Computed values

SnSe2, sheet, +1% biaxial strain in its plane by PBEsol+D3(BJ) -> theoretical bandgap 0.76 eV